At the r2SCAN meta-GGA level, the (110) surface of Ni2HfGa in Fm-3m (remark: on (110), with the saddle 0.57 eV below the gas) shows an activation barrier Ea for dissociative adsorption of NH₃(g) calculated with the r2SCAN functional of 0.00 eV. According to r2SCAN meta-GGA, intermetallic Ti₂Ni₂In in P4₂/mnm, tetragonal has a G-modulus of 64 GPa and an E of 169 GPa. At the r2SCAN+rVV10 level, intermetallic Mg₅Hf₃ in P-6m2, hexagonal shows a bulk modulus B of 61 GPa. At the r2SCAN meta-GGA level, ordered Ba₁.₅Ca₀.₅PbO₄ in Pm, monoclinic shows a formation energy per atom of -2.18 eV atom⁻¹. According to G0W0@r2SCAN, with the vacuum from r2SCAN, the (100) surface plane of lead titanium oxide (PbTi₃O₇) in P2₁/m, monoclinic (remark: about 0.7 eV more on a face of like energy) has a one-shot GW electron affinity at the most stable facet of 2.64 eV and a G₀W₀ ionization energy (IE) of the lowest-energy facet of 6.33 eV. At the the study of a defect (r2SCAN, against HSE06's band edges, with one trapped carrier's self-interaction removed) level, Y substituting for Hf in baddeleyite-type hafnium dioxide shows a formation energy of the defect with the Fermi level at mid-gap, under growth conditions that favour it of -0.02 eV. At the the study of doping limits (r2SCAN, against HSE06's band edges) level, potassium lithium magnesium telluride (KLiMgTe₂) in I-4m2, tetragonal shows an n-type doping limit below the CBM of 0.614 eV and an EF − EV at the p-type doping limit of 0.56 eV. According to r2SCAN meta-GGA, lithium manganese nitride (LiMn₄N₄) in I4/m, tetragonal has a volume per atom of 10.4 Å³ per atom.